First-principles data

Calculations on AlCl3 on chlorinated monoclinic HfO2(-111) with 2.3 terminal and 6.9 bridging Cl per nm² (undissociated, 0.76 molecules/nm²) with RPBE-D3//r2SCAN+rVV10 (remark: not checked against measurements) yield an energy of adsorption from half an isolated Al2Cl6 molecule of -0.28 eV.

Calculations on cyclo-[CH2CH2CH2CH2CHCH] on Al-terminated Al3Ti(110) with r2SCAN+rVV10//rev-vdW-DF2 (remark: the same calculation in rev-vdW-DF2 missed its lab check on binding energies) yield a ΔG of adsorption at 200 °C and a pressure of 10 Pa, harmonic adsorbate model of 0.60 eV, a ΔG of adsorption at 300 °C and a pressure of 10 Pa, harmonic adsorbate model of 0.84 eV and a ΔG of adsorption at 400 °C and a pressure of 10 Pa, harmonic adsorbate model of 1.07 eV.